Simulation summary

Crystal  System  Method  Remark  Median log10 gas permeability over 5 cells (mol·m⁻¹·s⁻¹·Pa⁻¹, dilute limit, 25 °C)
SiO2 glass of ordinary density modelled by the bond-switching method  one NH3 molecule  transition-state theory on r2SCAN+rVV10  not checked against measurements; the glass is a bond-switching model; may hold only below about 10^1 Pa; uncertain by an order of magnitude or more; a real film may be far more permeable; in some cells a lower path may be missing  -23.7